[PBE] intermetallic TiNbCo4 in F-43m, #216: N(E) within ~0.2 eV of E_F = 1.365 states/eV per atom, spin polarisation of the electronic states near the Fermi level = -14.44 %, maximum atom-resolved spin moment = 0.463 Bohr magnetons
[PBE] Au4 Br2 Cl1 N3 in C2, #5, uniaxial [100] strain of +3% (remark: doubtful): N(E) within ~0.2 eV of E_F = 0.314 states/eV per atom
[PW91] manganese tungsten carbide (MnWC2) in Amm2, #38: N(E) within ~0.2 eV of E_F = 0.442 states/eV per atom, Fermi velocity averaged over the Fermi surface = 3.892 10⁵ m/s
[PBEsol] PtNi2Al3 in Fmm2, -2.4% uniaxial strain along [100]: N(E) within ~0.2 eV of E_F = 0.404 states/eV per atom, energy relative to the unstrained structure = 5.678 meV/atom, axial stress under uniaxial loading (tensile positive) = -5.593 GPa